First-principles data

Calculations on an O atom (bonded to 2 Zr at 1.99 to 2.15 Å and 1 Ti at 2.09 Å; 3.0 Å from the defect's centre; 1.9 Å into the orthorhombic Hf0.5Zr0.5O2 from the electrode's outer plane that the polarization points towards) at interstitial H (1.8 Å into the orthorhombic Hf0.5Zr0.5O2 from the electrode's outer plane that the polarization points towards) in a stack of o-Hf₀.₅Zr₀.₅O₂ layer with a TiN(111) electrode on each side with r2SCAN (remark: one small model of the interface; the stack's own moments are left out) yield a ground-state net Bader charge on the oxygen atom of -1.35 e and a number of screening electrons drawn onto the core-hole atom in states within roughly 1 eV of the Fermi energy of -0.01.

Calculations on the aqueous cleavage of the Ta-N bond of TaO(OH)2-NHTaO(OH)2 (a cluster model of the oxidised surface of a nitride of Ta) by HF (3 further explicit waters, etchant at 1 mol/L, a path on which the metal first binds the new group) with ωB97M-V/SMD//B3LYP-D4 (remark: this method missed its lab check; the change with temperature is unreliable; the metal has fewer neighbors than in many solids, so may react far more easily than its film; the metal may hold too few waters; ωB97M-V's barriers on metals are below measured ones; forms with a further bridge, which can be much lower, were left out) yield an effective activation Gibbs energy at 80 °C (maximum rise above the lowest preceding minimum, reactants included) of 51.9 kJ mol⁻¹ and a log10(k_Eyring/s⁻¹) per bond at 80 °C with 1 mol/L etchant of 5.2.

With r2SCAN, we obtain for a Ga atom (bonded to 4 O; 2.78 Å from the defect) at an O vacancy holding one H (charge -1; as H on metal; the missing O was bonded to 2 In and 1 Zn; nearest metals In at 1.8 Å, In at 1.9 Å, Zn at 2.2 Å, Ga at 2.8 Å and Ga at 3.0 Å) in amorphous form of InGaZnO₄ (remark: such values missed their lab check; a learned potential made the glass; the structure isn't a minimum in HSE06; it may ionize in a larger cell; metals trap two of the electrons, and in HSE06 such forms are almost never as stable as charge +1) a ⁷¹Ga quadrupole coupling constant (C_Q) of -8.8 MHz and an asymmetry parameter of the nuclear quadrupole interaction of 0.73.

With r2SCAN+rVV10, we obtain for a C atom (in a molecule with no bond to the surface; bonded to 3 H and C) of intact adsorbed Si(nPr)(OMe)3 on (0001) surface of β-Si₃N₄ with NH₂ and NH coverages of 6.0 and 6.0 nm⁻² (coverage 0.67 per nm²) a r(C-H) of 1.09 angstrom, a d(C–C) of 1.52 angstrom and a height relative to the topmost heavy atom of the surface before adsorption of 2.7 angstrom.

With TASK on r2SCAN+rVV10 geometries, we obtain for S-doped 2H-MoSe₂ (P63/mmc, 6.25% of Se sites substituted, 2.0×10²¹ cm⁻³) (bulk layered crystal, periodic array of neutral dopants, at the undoped r2SCAN+rVV10 lattice, no spin-orbit coupling) (remark: not checked against measurements) an energy of the electron valley a fraction 0.25 from K toward H, referenced to the CBM, undoped host of 0.032 eV, a Δ energy of the conduction valley 0.25 of the way from K to H above the CBM, doped vs. undoped of -0.069 eV, a depth of the K valence valley below the VBM, undoped host of 0.330 eV and a change on doping in the depth of the valence valley at K below the valence band edge of 0.037 eV.

With LAK on r2SCAN geometries, we obtain for an O atom (bonded to 1 In and 2 Ga; 2.76 Å from the defect) at interstitial H (charge -1; as H on metal; nearest metals Zn at 1.6 Å, Ga at 1.8 Å, Ga at 2.4 Å, Ga at 2.8 Å and Ga at 2.9 Å) in amorphous indium gallium zinc oxide with an atomic ratio of In:Ga:Zn = 1:4:1 (remark: such values missed their lab check; a learned potential made the glass; usually not the lowest form at this charge; includes a lasting rearrangement of the glass) a ¹⁷O C_Q of 4.94 MHz.

With RPBE//rev-vdW-DF2, we obtain for the reaction Rh(cod)(Cp)* + O* → Rh(cyclo[CH₂CH₂CHCHCH₂CHCHCH])(Cp)* + OH* on Rh(100) (cod: 1,5-cyclooctadiene) (remark: this method puts whole depositions too far uphill; an adsorbate's ring lies on the surface, and has nearly left its metal) a reaction energy E_rxn, non-interacting separate adsorbates of -0.40 eV.

Calculations on a substitutional Sn impurity at the Ga site paired with a substitutional Al impurity at the Ga site in hexagonal GaN (charge +1, atom: Sn with 4 N at 2.04 to 2.05 Å, part of the defect) with PBEsol ΔSCF on r2SCAN geometries (remark: such values missed their lab check, which had only other elements) yield a Sn 3d core-level shift with respect to Sn_Ga in the +1 charge state of 0.01 eV.

With PBEsol on rescaled r2SCAN geometries, we obtain for decohesion at a (100) layer of lanthanum atoms substituting for molybdenum in Mo [No. 229] (2.52 La per nm² or 1 per 4 primitive cells of the plane, neutral cell, cut between atomic planes 1.58 Å apart) (remark: not checked against measurements; may be of another magnetic state) a change in the work of rigid separation from the pure host value, per lanthanum atom of -3.41 eV, a rigid-block cohesive strength estimated at the separation of maximum traction in r2SCAN of 32.9 GPa and a relative change in maximum cleavage stress with respect to the pristine crystal, estimated at the separation where the r²SCAN traction peaks of -22.1 %.

Calculations on O-doped wurtzite Al₀.₇₅Sc₀.₂₅N with O on 6.25% of anion sites and charge-compensating vacancies on 2.08% of cation sites ((0001) film at 0% biaxial strain, one quasi-random Al35Sc12N45O3 cell, uniform polarization reversal through the layered hexagonal structure) with LDA yield a spontaneous polarization P_s (half the switched charge along c) of 112.7 μC/cm².

With LAK on r2SCAN geometries, we obtain for an O atom (bonded to 1 In, 1 Ga and 1 Zn at 1.85 to 2.10 Å) (the lower in coupling of 2 such) in amorphous indium gallium zinc oxide with an atomic ratio of In:Ga:Zn = 1:1:2 (defect-free, quenched sample 7) (remark: such values missed their lab check; a learned potential made the glass) a ¹⁷O C_Q of 4.98 MHz.

With r2SCAN, we obtain for a substitutional W impurity at the Ta site in TaN [No. 189] (the lowest of the inequivalent sites) (remark: not checked against measurements; may not be converged with the cell's size) a dissolution energy of W with elemental bulk W and Ta as reference states of 2.00 eV.

Calculations on a lone Mg adatom at a square-microfaceted A step on Au(111) with transition-state theory on PBEsol with r2SCAN+rVV10's prefactor (remark: the same calculation in r2SCAN+rVV10 missed its lab check on barriers; the adatom is metastable, as it's lower once it enters or rearranges the surface; the prefactor is assumed, and may be tenfold off; only a scale, as the barrier is under 3 kT) yield a step-edge exchange rate per path for adatom descent at 250 °C of 1.1e+11 s⁻¹ and a step-edge exchange rate per path for adatom descent at 400 °C of 2.2e+11 s⁻¹.

With DD-r2SCAN, we obtain for Li on Ga's site next to a vacancy of O in β-Ga2O3 [C2/m] (on the Ga site with 6 O neighbours at a mean 2.00 Å and the O site with 3 Ga neighbours at a mean 1.87 Å, net spin 1 μB at charge -1 and 0 μB at charge -2, in a metastable form at charge -1) (remark: one charge is never the lowest (negative U); such barriers missed their lab check, and real ones can be far lower) a classical thermal barrier for electron capture from the 1D configuration-coordinate model, starting charge state -1 of 0.07 eV and a non-radiative electron-capture barrier by Marcus theory, starting from charge state -1 of 0.09 eV.

With HSE06 on r2SCAN geometries, we obtain for Zn_Al substitutional defect at a 90° Shockley partial with Al core in AlAs [No. 216] (Burgers vector 1/6⟨112⟩, line along ⟨110⟩, glide plane (111), core structure: glide set, with the double-period reconstruction, one defect per 16.1 Å of line) (remark: not checked against measurements) an equilibrium charge state q at the dislocation core for E_F = E_VBM + E_g/2 of 1 e, a stable q (bulk site, E_F − E_V = E_g/2) of -1 e and an ε(0/-1) − E_VBM in the bulk of 0.12 eV.

With DD-RSH-CAM, we obtain for an Ag interstitial in bixbyite Dy₂O₃ (remark: a lower state may be missing; the guest may have taken a host atom's site; the carriers may be the host's own; less sure for a partly filled d or f shell; the host's gap may be too wide; this method missed its lab check) a charge-state transition level (+/-) referenced to the VBM of 5.41 eV and a charge-state transition level (+/-) under the CBM of 1.32 eV.

Calculations on ordered Ge-for-In substitution (1 per 8 In sites) in InP [No. 216] (neutral In7GeP8 cell of symmetry F-43m, in tension along [111], other stresses relaxed) with r2SCAN yield a transverse strain perpendicular to the loading direction and to [11̄0] at 15% tensile strain of -2.7 %, a transverse strain perpendicular to the loading direction and to [11̄0] at 17.5% tensile strain of -2.8 % and a transverse strain perpendicular to the loading direction and to [11̄0] at 20% tensile strain of -2.8 %.

With RPBE//rev-vdW-DF2, we obtain for cyclo[CCHCHCHCH]* dissociation to cyclo[CCCHCHCH]* + H* over the Sc/Si-terminated (010) surface of ScSi (indexed with c < a < b) an activation energy (E_a) relative to the adsorbed reactant state of 1.56 eV.

Calculations on an O vacancy (charge 0; 0.6 Å into the amorphous SiO2 from the interface; nearest its centre are Si at 1.3 Å, Hf at 1.9 Å and O at 2.1 Å) in a stack of monoclinic HfO₂(001) slab supported on non-crystalline SiO₂ with PBEsol on HSE06 geometries (remark: atoms' shifts narrowly missed their lab check; one small model of the interface) yield an initial-state Si 2p XPS shift produced by the defect at a single atomic site 3.8 Å from its center of 0.13 eV, a defect-induced ΔE_B(O 1s) (initial state, one atom 3.9 Å from the defect center, lower of 2 distinct values there) of 0.05 eV, an initial-state O 1s core-level shift (CLS) in binding energy due to the defect for a single atom at 3.9 Å from its centre (higher in value of 2 inequivalent sites there) of 0.11 eV and an initial-state O 1s XPS shift produced by the defect at a single atomic site 4.0 Å from its center of 0.00 eV.

Calculations on acetylacetone (enol) adsorbed on Cu(100), with half a layer of Cl in fourfold hollows (c(2×2)) (coverage 0.99 per nm², intact) with rev-vdW-DF2 (remark: not checked against measurements) yield an energy of adsorption, negative when adsorption is favorable of -0.40 eV.

Calculations on a Ga dangling bond (backed by two As and one O) with Si in place of the Ga near the interface of Al2O3 on Ga-terminated GaAs(001) (0.7 Å into the GaAs from interface 1, the upper cation-terminated (001) face of GaAs against Al2O3) with HSE06 (remark: one site in one model; this method missed its lab check) yield an isotropic 29Si hyperfine parameter at the most spin-polarized atom in charge state +1 of -586.4 MHz.

Calculations on C on O's site with added H near the interface of amorphous Al2O3 on amorphous InGaZnO4 (6.9 Å into the amorphous InGaZnO4 from interface 1) with HSE06 (remark: one site in one model; one charge is only metastable; includes a wider rearrangement of the stack; an unsure charge correction; its depth differs with its charge; this method missed its lab check) yield a trap energy E_T − E_V for the +5/+4 transition, with respect to the a-InGaZnO₄ valence band of 4.78 eV.

Calculations on a substitutional Mn impurity at the Si site in 4H-SiC [No. 186] (4H polytype, quasi-cubic (k) Si site, charge -1, 4 unpaired electrons, no free-carrier scattering, 1e20 defects/cm³, averaged over directions) with HSE06 (partly with r2SCAN force constants) + T-matrix and Boltzmann transport (remark: the same calculation in r2SCAN missed its lab check on dopants that give free carriers; the defect's scattering is probably a little low; leaves out scattering by the defect's spin or reorientation; rough, as its electronic state depends on the k-points) yield a κ_lat(200 K) of 290 W/(m K), a κ_lat(400 K) of 133 W/(m K) and a κ_lat(600 K) of 92.1 W/(m K).

Calculations on the dissociation of adsorbed IrF₆ into adsorbed IrF₅ and F on NH-precovered Ir(211) (7.3 NH per nm²) (1.09 nm² cell) with RPBE//rev-vdW-DF2 (remark: the layer rearranges into a higher form than its reference, and a lower one may exist; the clean surface's value is doubtful) yield a transition-state energy relative to that on the clean surface, both referenced to the gas phase of 1.14 eV.